C2TiZr(110) surface (P4/mmm), 11.4 Å thick by r2SCAN+D3(BJ)-ATM -> electronic density of states near the Fermi level (within about 0.2 eV) 0.193 states/eV per atom
Ag (Fm-3m), (001) surface, 10.3 Å film by PBE -> electronic density of states near the Fermi level (within about 0.2 eV) 0.250 states/eV per atom
bismuth, (0001)-oriented slab, with a thickness of about 8 Å by PBE -> electronic density of states near the Fermi level (within about 0.2 eV) 0.092 states/eV per atom
CNTaZr(11-20) surface (P3m1), 6.3 Å thick by PBE -> electronic density of states near the Fermi level (within about 0.2 eV) 0.480 states/eV per atom